With TASK, we obtain for O interstitial near the amorphous Al2O3/amorphous SiO2 interface (interface 1, depth 4.7 Å into a-Al2O3, CN(Al) = 2 and CN(O) = 1 for charge +1, CN(Al) = 3 for charge -2) (remark: one site in one model; shallow levels aren't counted; includes a wider rearrangement of the stack; the defect moves or rebonds away from this site; its depth differs with its charge) a stable defect charge at E_F − E_V = 0, with E_V that of a-Al2O3 of 0.00 e and a stable charge state with the Fermi level at the conduction band minimum of a-Al2O3 of -2 e.